We ran GFN1-xTB (tight binding) on W4S7Te in Cm (-1.6% uniaxial strain along [100]) and found that its computed band gap is 1.46 eV. When Sc2O3 (cubic, Ia-3) is measured, the band gap is 6.0 eV. When Sc2O3 in P-3m1 is calculated with WC, the computed band gap is 3.44 eV. We ran B3PW91 on Cu3TeS3Cl in R3m and found that its computed band gap is 1.84 eV. When MgGeAs2 in Pna21 is calculated with PBEsol, the computed band gap is 0.75 eV.